First-principles data

- I4/mmm Pt2Si(112) with one adsorbed C atom per cell, lateral cell area of 137 Å²: r2SCAN (remark: not checked against measurements) fraction of reflected electrons with conserved in-plane wavevector 0.61, interband share of electron reflection 0.39
- fcc rhodium (111) surface with one adsorbed chlorine atom per cell, lateral cell area of 100 Å²: r2SCAN (remark: not checked against measurements) fraction of reflected electrons with conserved in-plane wavevector 0.74, interband share of electron reflection 0.37
- S adatom on Si-terminated NiSi2(111) (fluorite structure), one per surface cell, termination whose next layer down is (Ni) at a depth of 0.78 Å, periodic surface cell of 151 Å²: r2SCAN (remark: not checked against measurements) fraction of reflected electrons with conserved in-plane wavevector 0.95, interband share of electron reflection 0.25
- L12 Al3Zr(111) roughened by a half-monolayer strip of its own atoms between two straight steps, neighbouring steps ca. 15.0 Å apart, surface area 174 Å² per cell: r2SCAN (remark: not checked against measurements) fraction of reflected electrons with conserved in-plane wavevector 0.51, interband share of electron reflection 0.23
- L10 TiAl(111) under a thin melt-quenched Al2O3 layer, 49×10¹⁴ atoms/cm² in the layer, 2-sample average, 111 Å² lateral cell: r2SCAN (remark: not checked against measurements; a learned potential made the layer) fraction of reflected electrons with conserved in-plane wavevector 0.34, interband share of electron reflection 0.07
- hcp Ru(11-20) with an O coverage of 16.3 atoms/nm², randomly deposited and annealed, mean value from 2 model surfaces, 80 Å² per periodic surface cell: r2SCAN (remark: not checked against measurements) fraction of reflected electrons with conserved in-plane wavevector 0.47, interband share of electron reflection 0.58
- rough (110) surface of CsCl-type NiAl with 0.75 ML of self-adatoms on random lattice sites, mean value from 2 model surfaces, 93 Å² per periodic surface cell: r2SCAN (remark: not checked against measurements) fraction of reflected electrons with conserved in-plane wavevector 0.36, interband share of electron reflection 0.11
- CsCl-type IrAl(110) capped with a thin melt-quenched SiC layer, 43×10¹⁴ atoms/cm² in the layer, 2-sample average, 101 Å² lateral cell: r2SCAN (remark: not checked against measurements; a learned potential made the layer; a wider cell would probably scatter more) fraction of reflected electrons with conserved in-plane wavevector 0.86, interband share of electron reflection 0.08
- fcc Al(100) roughened by a half-monolayer strip of its own atoms between two straight steps, neighbouring steps ca. 14.1 Å apart, surface area 80 Å² per cell: r2SCAN (remark: not checked against measurements) fraction of reflected electrons with conserved in-plane wavevector 0.44, interband share of electron reflection 0.06
- CsCl-type OsAl(110) capped with a thin melt-quenched Al2O3 layer, 49×10¹⁴ atoms/cm² in the layer, 2-sample average, 102 Å² lateral cell: r2SCAN (remark: not checked against measurements; a learned potential made the layer; the bare face reconstructs in this cell) fraction of reflected electrons with conserved in-plane wavevector 0.45, interband share of electron reflection 0.46
- fcc copper (111) surface with one adsorbed fluorine atom per cell, lateral cell area of 89 Å²: r2SCAN (remark: not checked against measurements) fraction of reflected electrons with conserved in-plane wavevector 0.80, interband share of electron reflection 0.00
- CsCl-type RuAl(110) roughened by a half-monolayer strip of its own atoms between two straight steps, neighbouring steps ca. 12.7 Å apart, surface area 76 Å² per cell: r2SCAN (remark: not checked against measurements) fraction of reflected electrons with conserved in-plane wavevector 0.38, interband share of electron reflection 0.34